First-principles data

compound, symmetry, functional, remark, result
Li2BaSiTe4, I-42m, r2SCAN, -, lattice thermal conductivity along a at 300 K by the Boltzmann equation in r2SCAN 2.11 W/(m K); lattice thermal conductivity along b at 300 K by the Boltzmann equation in r2SCAN 2.11 W/(m K); lattice thermal conductivity along c at 300 K by the Boltzmann equation in r2SCAN 1.62 W/(m K); free path beyond which half of the heat is carried at 300 K by the Boltzmann equation in r2SCAN 21.0 nm; mean lattice thermal conductivity with one isotope of each element at 300 K by the Boltzmann equation in r2SCAN 1.99 W/(m K); share of the heat-carrying phonons' scattering that is by four-phonon collisions at 300 K by the Boltzmann equation in r2SCAN 11.4 %
ZnGaPS, R3m, r2SCAN, -, lattice thermal conductivity along a at 300 K by the Boltzmann equation in r2SCAN 30.26 W/(m K); lattice thermal conductivity along b at 300 K by the Boltzmann equation in r2SCAN 30.26 W/(m K); lattice thermal conductivity along c at 300 K by the Boltzmann equation in r2SCAN 33.10 W/(m K); free path beyond which half of the heat is carried at 300 K by the Boltzmann equation in r2SCAN 408.2 nm; mean lattice thermal conductivity with one isotope of each element at 300 K by the Boltzmann equation in r2SCAN 32.63 W/(m K); share of the heat-carrying phonons' scattering that is by four-phonon collisions at 300 K by the Boltzmann equation in r2SCAN 10.2 %
Mg2SnGeP4, I-4, r2SCAN, -, lattice thermal conductivity along a at 300 K by the Boltzmann equation in r2SCAN 17.74 W/(m K); lattice thermal conductivity along b at 300 K by the Boltzmann equation in r2SCAN 17.74 W/(m K); lattice thermal conductivity along c at 300 K by the Boltzmann equation in r2SCAN 19.37 W/(m K); free path beyond which half of the heat is carried at 300 K by the Boltzmann equation in r2SCAN 214.0 nm; mean lattice thermal conductivity with one isotope of each element at 300 K by the Boltzmann equation in r2SCAN 19.32 W/(m K); share of the heat-carrying phonons' scattering that is by four-phonon collisions at 300 K by the Boltzmann equation in r2SCAN 6.3 %
Mg6SiO8, Fm-3m, r2SCAN, -, lattice thermal conductivity along a at 300 K by the Boltzmann equation in r2SCAN 16.98 W/(m K); lattice thermal conductivity along b at 300 K by the Boltzmann equation in r2SCAN 16.98 W/(m K); lattice thermal conductivity along c at 300 K by the Boltzmann equation in r2SCAN 16.98 W/(m K); free path beyond which half of the heat is carried at 300 K by the Boltzmann equation in r2SCAN 42.0 nm; mean lattice thermal conductivity with one isotope of each element at 300 K by the Boltzmann equation in r2SCAN 17.54 W/(m K); share of the heat-carrying phonons' scattering that is by four-phonon collisions at 300 K by the Boltzmann equation in r2SCAN 3.3 %
AgCuZnSnTe4, I-4, r2SCAN, without scattering by electrons, lattice thermal conductivity along a at 300 K by the Boltzmann equation in r2SCAN 3.66 W/(m K); lattice thermal conductivity along b at 300 K by the Boltzmann equation in r2SCAN 3.66 W/(m K); lattice thermal conductivity along c at 300 K by the Boltzmann equation in r2SCAN 3.04 W/(m K); mean lattice thermal conductivity with one isotope of each element at 300 K by the Boltzmann equation in r2SCAN 3.49 W/(m K); lattice thermal conductivity in its best direction at 300 K by the Boltzmann equation in r2SCAN 3.66 W/(m K)
B3 magnesium sulphide, -, r2SCAN, -, lattice thermal conductivity along a at 300 K by the Boltzmann equation in r2SCAN 43.29 W/(m K); lattice thermal conductivity along b at 300 K by the Boltzmann equation in r2SCAN 43.29 W/(m K); lattice thermal conductivity along c at 300 K by the Boltzmann equation in r2SCAN 43.29 W/(m K); free path beyond which half of the heat is carried at 300 K by the Boltzmann equation in r2SCAN 65.5 nm; mean lattice thermal conductivity with one isotope of each element at 300 K by the Boltzmann equation in r2SCAN 45.95 W/(m K); share of the heat-carrying phonons' scattering that is by four-phonon collisions at 300 K by the Boltzmann equation in r2SCAN 11.8 %
Ba4HfO6, R-3c, r2SCAN, -, lattice thermal conductivity along a at 300 K by the Boltzmann equation in r2SCAN 1.99 W/(m K); lattice thermal conductivity along b at 300 K by the Boltzmann equation in r2SCAN 1.99 W/(m K); lattice thermal conductivity along c at 300 K by the Boltzmann equation in r2SCAN 2.99 W/(m K); free path beyond which half of the heat is carried at 300 K by the Boltzmann equation in r2SCAN 16.3 nm; mean lattice thermal conductivity with one isotope of each element at 300 K by the Boltzmann equation in r2SCAN 2.33 W/(m K); share of the heat-carrying phonons' scattering that is by four-phonon collisions at 300 K by the Boltzmann equation in r2SCAN 7.8 %
Na6OTe2, P-3m1, r2SCAN, -, lattice thermal conductivity along a at 300 K by the Boltzmann equation in r2SCAN 0.93 W/(m K); lattice thermal conductivity along b at 300 K by the Boltzmann equation in r2SCAN 0.93 W/(m K); lattice thermal conductivity along c at 300 K by the Boltzmann equation in r2SCAN 1.18 W/(m K); free path beyond which half of the heat is carried at 300 K by the Boltzmann equation in r2SCAN 6.6 nm; mean lattice thermal conductivity with one isotope of each element at 300 K by the Boltzmann equation in r2SCAN 1.01 W/(m K); share of the heat-carrying phonons' scattering that is by four-phonon collisions at 300 K by the Boltzmann equation in r2SCAN 20.2 %
In5SnSb3Te, P1, r2SCAN, without scattering by electrons, lattice thermal conductivity along a at 300 K by the Boltzmann equation in r2SCAN 5.86 W/(m K); lattice thermal conductivity along b at 300 K by the Boltzmann equation in r2SCAN 5.92 W/(m K); lattice thermal conductivity along c at 300 K by the Boltzmann equation in r2SCAN 5.87 W/(m K); mean lattice thermal conductivity with one isotope of each element at 300 K by the Boltzmann equation in r2SCAN 5.94 W/(m K); lattice thermal conductivity in its best direction at 300 K by the Boltzmann equation in r2SCAN 5.97 W/(m K)
cadmium orthosilicate, Imma, r2SCAN, -, lattice thermal conductivity along a at 300 K by the Boltzmann equation in r2SCAN 4.83 W/(m K); lattice thermal conductivity along b at 300 K by the Boltzmann equation in r2SCAN 3.93 W/(m K); lattice thermal conductivity along c at 300 K by the Boltzmann equation in r2SCAN 3.20 W/(m K); free path beyond which half of the heat is carried at 300 K by the Boltzmann equation in r2SCAN 34.8 nm; mean lattice thermal conductivity with one isotope of each element at 300 K by the Boltzmann equation in r2SCAN 4.02 W/(m K); share of the heat-carrying phonons' scattering that is by four-phonon collisions at 300 K by the Boltzmann equation in r2SCAN 8.6 %
K2SnTe3, Cmce, r2SCAN+rVV10, -, lattice thermal conductivity along a at 300 K by the Boltzmann equation in r2SCAN 0.53 W/(m K); lattice thermal conductivity along b at 300 K by the Boltzmann equation in r2SCAN 0.69 W/(m K); lattice thermal conductivity along c at 300 K by the Boltzmann equation in r2SCAN 0.71 W/(m K); free path beyond which half of the heat is carried at 300 K by the Boltzmann equation in r2SCAN 20.1 nm; mean lattice thermal conductivity with one isotope of each element at 300 K by the Boltzmann equation in r2SCAN 0.65 W/(m K); share of the heat-carrying phonons' scattering that is by four-phonon collisions at 300 K by the Boltzmann equation in r2SCAN 7.0 %
dehydroxylated pyrophyllite (Al2Si4O11), P-1, r2SCAN+D4, -, lattice thermal conductivity along a at 300 K by the Boltzmann equation in r2SCAN 10.68 W/(m K); lattice thermal conductivity along b at 300 K by the Boltzmann equation in r2SCAN 10.71 W/(m K); lattice thermal conductivity along c at 300 K by the Boltzmann equation in r2SCAN 1.76 W/(m K); share of the heat-carrying phonons' scattering that is by four-phonon collisions at 300 K by the Boltzmann equation in r2SCAN 22.6 %; free path beyond which half of the heat is carried at 300 K by the Boltzmann equation in r2SCAN 9.4 nm; mean lattice thermal conductivity with one isotope of each element at 300 K by the Boltzmann equation in r2SCAN 8.04 W/(m K)